Calculated properties

Crystal  Symmetry  System  Method  Result
BeTe  P42/mnm, #136  H_{i} center  r²SCAN+rVV10, against HSE06's band edges  depth of the deepest CTL from the closest band edge 0.69 eV; donor CTL below the CB minimum 1.94 eV; EA − EV 0.69 eV; formation energy of H_i⁺ at the VBM 1.32 eV
Li7Ag2As3  P63cm  interstitial H  r²SCAN+rVV10, against HSE06's band edges  depth of the deepest CTL from the closest band edge 0.07 eV; donor CTL below the CB minimum 0.19 eV; EA − EV 0.07 eV; formation energy of H_i⁺ at the VBM 1.35 eV
TeSe  P1, #1  Sb_{Te} center  r²SCAN+rVV10, against HSE06's band edges  depth of the deepest CTL from the closest band edge 0.37 eV; donor CTL below the CB minimum 0.79 eV; EA − EV 0.37 eV; classical barrier for nonradiative carrier capture 2.45 eV; photon energy at the acceptor emission maximum 0.61 eV
K8Ag8Mg8HfSn7O32  P1, #1  Pd_{Ag} center  r²SCAN+rVV10, against HSE06's band edges  depth of the deepest CTL from the closest band edge 0.90 eV; donor CTL below the CB minimum 1.89 eV; EA − EV 2.00 eV; classical barrier for nonradiative carrier capture 2.18 eV; photon energy at the acceptor emission maximum 1.59 eV
B2SeS  P2/m  interstitial H  r²SCAN+rVV10, against HSE06's band edges  depth of the deepest CTL from the closest band edge 1.27 eV; donor CTL below the CB minimum 1.27 eV; EA − EV 1.36 eV; formation energy of H_i⁺ at the VBM 1.45 eV
CdZnTe2  P-4m2, #115  Sb_{Te} center  r²SCAN+rVV10, against HSE06's band edges  depth of the deepest CTL from the closest band edge 0.60 eV; EA − EV 0.60 eV; classical barrier for nonradiative carrier capture 1.18 eV; photon energy at the acceptor emission maximum 1.01 eV
Mg18GeSe6S13  R3, #146  P_{S} center  r²SCAN+rVV10, against HSE06's band edges  depth of the deepest CTL from the closest band edge 0.53 eV; depth of the impurity acceptor level above the top of the valence band 0.53 eV
ε-InSe  P-6m2  As on Se's site  r²SCAN+rVV10, against HSE06's band edges  depth of the deepest CTL from the closest band edge 0.24 eV; EA − EV 0.24 eV; classical barrier for nonradiative carrier capture 0.48 eV; photon energy at the acceptor emission maximum 0.67 eV
CuMgBeInTe4  I-4, #82  H_{i} center  r²SCAN+rVV10, against HSE06's band edges  depth of the deepest CTL from the closest band edge 0.67 eV; donor CTL below the CB minimum 0.87 eV; EA − EV 0.67 eV; formation energy of H_i⁺ at the VBM 1.14 eV
AgCu9Be5Si5Te20  I-4, #82  H_{i} center  r²SCAN+rVV10, against HSE06's band edges  depth of the deepest CTL from the closest band edge 0.30 eV; donor CTL below the CB minimum 0.91 eV; EA − EV 0.30 eV; formation energy of H_i⁺ at the VBM 1.37 eV
AgMg2AlTe4  I-42m, #121  Li_{Mg} center  r²SCAN+rVV10, against HSE06's band edges  depth of the deepest CTL from the closest band edge 0.41 eV; EA − EV 0.41 eV
NaGeB3  Amm2, #38  H_{i} center  r²SCAN+rVV10, against HSE06's band edges  depth of the deepest CTL from the closest band edge 0.52 eV; donor CTL below the CB minimum 0.61 eV; formation energy of H_i⁺ at the VBM 1.42 eV